Q: What does rSCAN give for the orthorhombic SnSi3(010) surface (space group Fmm2) (19.3 Å layer with hydrogen surface passivation)?
A: The electron affinity is 3.87 eV.

Q: What does PBE+D3(BJ) give for the monoclinic Si2GeN4(010) surface (space group P21/m) (5.9 Å thick film)?
A: The electron affinity is 4.47 eV.

Q: What does DFT (LDA) give for the hexagonal diamond Si(11-20) surface (space group P63/mmc) (11.4 Å layer with hydrogen surface passivation)?
A: The electron affinity is 3.72 eV.

Q: What does DFT-PBEsol give for the monoclinic Ga4AlAs4Sb(010) surface (space group Cm) (8.2 Å thick film)?
A: The electron affinity is 4.08 eV.